* a-HfO2 with a surface OH coverage of 6.7 per nm², inhibitor layer of diethyl disulfide (bound by Et2S2 → Et2S2*), 1.19 nm² cell: optB88-vdW//r2SCAN+rVV10 (remark: r2SCAN+rVV10 missed its lab check on layers' densities and losses; one more molecule would fit; one patch of a glass that a learned potential made; this layer may not form) saturation coverage θ_sat (filled until no sites remain or further molecules gain over 0.5 eV less than the first) 0.8 molecules per nm²
* bare C54-TiSi2(001), inhibitor layer of trimethoxy(propyl)silane (bound by Si(nPr)(OMe)3 → SiC5H13O2* + CH3O*), 1.57 nm² cell: rev-vdW-DF2//r2SCAN+rVV10 (remark: r2SCAN+rVV10 missed its lab check on layers' densities and losses; sensitive to the site; the slab has a lower form) saturation coverage θ_sat (filled until no sites remain or further molecules gain over 0.5 eV less than the first) 1.3 molecules per nm²
* pristine (100) surface of TiN, inhibitor layer of hexanethiol (bound by HexSH → C6H13S* + ½ H2), 1.78 nm² cell: rev-vdW-DF2//r2SCAN+rVV10 (remark: r2SCAN+rVV10 missed its lab check on layers' densities and losses) saturation coverage θ_sat (filled until no sites remain or further molecules gain over 0.9 eV less than the first) 5.6 molecules per nm²
* Si(100)(2×1) saturated with one OH/H pair per dimer (all OH on one side of the row), inhibitor layer of butanethiol (bound by BuSH + OH* → C4H9S* + H2O), 1.18 nm² cell: HSE06-D3(BJ)//r2SCAN+rVV10 (remark: r2SCAN+rVV10 missed its lab check on layers' densities and losses; this layer may not form) saturation coverage θ_sat (filled until no sites remain or further molecules gain over 0.5 eV less than the first) 3.4 molecules per nm²
* methylated a-SiO2 representing SiOCH, with surface densities of 2.8 nm⁻² for Si-CH3 and 1.4 nm⁻² for OH, inhibitor layer of methoxytrimethylsilane (bound by SiMe3(OMe) + H* → SiC3H9* + CH4O), 1.45 nm² cell: ωB97M-V//r2SCAN+rVV10 (remark: r2SCAN+rVV10 missed its lab check on layers' densities and losses; another form might fill its gaps; one patch of a glass that a learned potential made; the slab may have a lower form; this layer may not form) saturation coverage θ_sat (filled until no sites remain or further molecules gain over 0.5 eV less than the first) 0.7 molecules per nm²
* (0001) surface of wurtzite CoO bearing 5.7 bridging OH groups per square nanometre, representing cobalt native oxide, inhibitor layer of acetic acid (bound by AcOH + OH* → C2H3O2* + H2O), 1.40 nm² cell: r2SCAN+rVV10 (remark: this method missed its lab check on layers' densities and losses) saturation coverage θ_sat (filled until no sites remain or further molecules gain over 1.0 eV less than the first) 5.7 molecules per nm²
* amorphous Al2O3 with 7.2 OH per nm², inhibitor layer of CF3COOH (bound by CF3COOH + OH* → C2O2F3* + H2O), 1.11 nm² cell: rev-vdW-DF2//r2SCAN+rVV10 (remark: r2SCAN+rVV10 missed its lab check on layers' densities and losses; one patch of a glass that a learned potential made; the slab has a lower form) saturation coverage θ_sat (filled until no sites remain or further molecules gain over 0.9 eV less than the first) 3.6 molecules per nm²
* W(110) (clean surface), inhibitor layer of iodoethane (bound by EtI → C2H4* + I* + ½ H2), 1.48 nm² cell: optB88-vdW//r2SCAN+rVV10 (remark: r2SCAN+rVV10 missed its lab check on layers' densities and losses; the first product reacted further) saturation coverage θ_sat (filled until no sites remain or further molecules gain over 1.7 eV less than the first) 2.7 molecules per nm²